hexagonal molybdenum mononitride (No. 194), +2.4% uniaxial strain parallel to [0001] | DFT-PBEsol (remark: doubtful: the average over energy may be far from the value at the Fermi level itself, and can even change the other way) | mean density of states in a window of roughly ±0.2 eV centred on EF: 0.394 states/eV per atom